DFT results

Calculations on a (10-10)-oriented MAX-phase Hf2SnN surface with DFT (r2SCAN) (remark: perhaps lowered by a distortion) yield a surface energy γ of 1.28 J m-2.

Calculations on the (001) surface of Mg2Pt4As [P4/mmm] (another cut) with DFT (r2SCAN) yield a surface energy γ of 0.95 J m-2.

With DFT-PBEsol, we obtain for a (3 1 0)-oriented RbWO3 surface [Pm-3m] a surface energy γ of 0.97 J m-2.

Calculations on a (2 0 1)-oriented MgSe2 surface [Pnnm] with DFT (r2SCAN) yield a surface energy γ of 0.49 J m-2.